compound	space group	case	functional	remark	result
HfN$_{4}$VZr$_{2}$	P2/m	constrained to the HfZr$_{2}$TaN$_{4}$ lattice	r2SCAN meta-GGA	-	DOS within ~0.2 eV of E$_{F}$ 0.225 states/eV per atom; spin polarization near the Fermi level -23.76 %; maximum site-projected spin moment 1.918 μB
As$_{8}$B$_{3}$Ga$_{5}$	R3m	-	PET-MAD-S 1.6 (machine-learned potential)	-	average volume per atom 19.2 Å³ per atom
Br$_{2}$I$_{4}$InNaSr$_{2}$	P1	-	r2SCAN+D3(BJ)-ATM	-	CBM effective mass 0.97 m_0
AlAsGaN	P3m1	at 6 GPa	HSE06 hybrid DFT	-	calculated energy band gap 0.00 eV
ordered YSc$_{0.5}$In$_{0.5}$N$_{2}$	Cmmm	-	DFT-LDA	-	calculated energy band gap 0.75 eV
CsH$_{2}$N	P2$_{1}$/m	-	HSE06 hybrid DFT	-	calculated energy band gap 3.42 eV
AuCaLi	Imm2	at 4.5 GPa	r2SCAN meta-GGA	-	min. optical phonon freq. at Γ (imag. as negative) 57.15 cm^-1
GaIn$_{2}$Se$_{2}$Te	P3m1	uniaxially strained by +1.6% along [11$\bar{2}$0]	TASK	-	calculated energy band gap 0.83 eV
BiCa$_{2}$HgN	P4/mmm	-	GGA-PBEsol	-	DOS within ~0.2 eV of E$_{F}$ 0.300 states/eV per atom; isotropic shear modulus μ (Hill approximation) 33.88 GPa; Young's modulus E in the Hill approximation 86.40 GPa; C$_{11}$ 116.2 GPa; C$_{12}$ 28.24 GPa; C$_{13}$ 47.08 GPa
NiRh$_{4}$	I4/m	at 5 GPa	HSE03	-	calculated energy band gap 0.00 eV
AgCuS$_{4}$SiZn	I$\bar{4}$	-	PET-OMAD-S (machine-learned potential)	-	formation energy from the elements -0.53 eV/atom
L12 Pt$_{3}$Sn	-	biaxial ε$_{∥}$ = +1%, (001) plane	r2SCAN meta-GGA	without LO-TO splitting	highest Γ-point phonon frequency 170 cm^-1